First-principles data

r2SCAN+rVV10 gives Sr3Ca4Cd4Sb4Te5 (R-3m) a volume of 31.7 Å³ per atom.
DFT (r2SCAN) gives AlGd3O (Pm-3m) a net magnetic moment of 0.00 μB per atom.
DFT (r2SCAN) gives Al3CuTa2 (P63/mmc) a theoretical band gap of 0.00 eV.
DFT (r2SCAN) predicts that HfCo2Ge (Cmcm) has a volume of 14.2 Å³ per atom.
DFT (r2SCAN) gives Sn4Cu4Hf3(110) surface (P-43m) a work function of 4.27 eV.
hybrid DFT (HSE06) predicts that ThGd2SrRb4O8 (C2/m) has a theoretical band gap of 4.89 eV.
In the lab, LaSi (Pnma) shows a density of 5.43 g/cm³ (X-ray). r2SCAN+rVV10 gives LaSi (Cmcm) a density of 5.40 g/cm³, an energy above competing phases of -37 meV/atom, a cohesive energy of 5.35 eV/atom and a states at Fermi level of 0.45 per eV per atom.
TASK predicts that Sn3Al3Ir8Ta8Li3Ge2 (R3m) has a theoretical excess of the least direct gap over the band gap in TASK of 0.00 eV.
hybrid DFT (HSE06) predicts that Cr2O3 (R-3c) has a net magnetic moment of 0.00 μB per atom.
r2SCANh gives Ta2La9PoO21 (P1) a formation energy of -3.41 eV per atom.
DFT (r2SCAN) predicts that BiTi2As (P63/mmc) has a shear modulus of 62 GPa and a Young's modulus of 154 GPa.
r2SCAN+rVV10 gives kyawthuite (bismuth antimonate) a theoretical band gap of 3.48 eV.